First-principles data

We ran binary-encounter-Bethe (BEB) theory on G0W0 levels//ωB97X-D3(BJ) on gaseous Ir(MeCp)(C2H4)2 (name: bis(ethylene)(methylcyclopentadienyl)iridium) (remark: not checked against measurements) and found that its total electron-impact ionization cross section at 50 eV is 34.2 Å², its total electron-impact ionization cross section at 70 eV is 35.5 Å², its total electron-impact ionization cross section at 100 eV is 34.1 Å², its total electron-impact ionization cross section at 200 eV is 26.6 Å², its total electron-impact ionization cross section at 500 eV is 15.5 Å² and its total electron-impact ionization cross section at 1000 eV is 9.33 Å².